First-principles data

Q: What does GGA-PBEsol give for CdSiN2 (#156)?
A: The formation energy per atom is -0.22 eV atom⁻¹.

Q: What does RPBE give for Ti4AlGaC2 (P-3m1) (2 + 2 superlattice) (remark: doubtful: it includes the strain energy of another functional's geometry)?
A: The formation energy per atom is -0.74 eV atom⁻¹.

Q: What does PET-MAD-S 1.6 (machine-learned potential) give for intermetallic PdCuInBi (#156)?
A: The formation energy per atom is -0.17 eV atom⁻¹.

Q: What does SCAN give for a nanosheet of bismuth sulfide Bi2S3 (remark: doubtful: it includes the strain energy of another functional's geometry)?
A: The formation energy per atom is -0.31 eV atom⁻¹.